Computed values

Task: estimate the HSE06 result for W on Hf's site in HfO2 [Pca21] (charge +1, spin 1/2, about C1 symmetry, nucleus: O with 1 W at 1.93 Å and 2 Hf at 2.21 to 2.22 Å, 1.93 Å from the atom with the most spin) (remark: the electron may be partly the host's own).
Answer: ¹⁷O isotropic hyperfine coupling constant -0.35 MHz, anisotropic part b of the ¹⁷O hyperfine interaction (A∥ = a_iso + 2b) -9.64 MHz, C_Q(¹⁷O) 4.19 MHz, asymmetry parameter of the electric-field-gradient (EFG) tensor 0.27, Voronoi atomic spin population ρ 0.061 electrons and p-projected spin magnetization within the atom's PAW sphere 0.028 electrons

Task: estimate the HSE06 result for C_Al-La_Al in α-aluminium oxide [#167] (charge -2, spin 1/2, about C1 symmetry, nucleus: O with 4 Al at 1.84 to 1.99 Å, 2.37 Å from the atom with the most spin).
Answer: ¹⁷O isotropic hyperfine coupling constant -24.4 MHz, anisotropic part b of the ¹⁷O hyperfine interaction (A∥ = a_iso + 2b) -6.10 MHz, C_Q(¹⁷O) 2.59 MHz, asymmetry parameter of the electric-field-gradient (EFG) tensor 0.29, Voronoi atomic spin population ρ 0.036 electrons and site-projected net spin of s character (PAW sphere) 0.003 electrons

Task: estimate the PBEsol on HSE06 geometries result for Co on Zr's site in monoclinic ZrO2 [P21/c] (charge 0, spin 5/2, about C1 symmetry, nucleus: O with 1 Co at 2.06 Å and 3 Zr at 2.13 to 2.24 Å, 2.06 Å from the atom with the most spin).
Answer: ¹⁷O isotropic hyperfine coupling constant -10.0 MHz, anisotropic part b of the ¹⁷O hyperfine interaction (A∥ = a_iso + 2b) -2.86 MHz, C_Q(¹⁷O) -2.00 MHz and Voronoi atomic spin population ρ 0.120 electrons